Simulation summary

Task: estimate the PET-MAD-S 1.6 (machine-learned potential) result for BeZn5Te6 (P3m1).
Answer: formation energy per atom -0.55 eV/atom

Task: estimate the r2SCAN result for YLaAg<sub>2</sub>Se<sub>4</sub> (P2/m).
Answer: formation energy per atom -1.42 eV/atom

Q: What does SevenNet-0 (machine-learned potential) give for GaAsO<sub>4</sub> (Cmmm)?
A: The formation energy per atom is -1.46 eV/atom.
In experiments on GaAsO4 (P3121), the formation enthalpy is -1.739 eV/atom (298 K).

Q: What does PET-OMAD-S (machine-learned potential) give for Ag2Al (P21/m)?
A: The formation energy per atom is -0.10 eV/atom.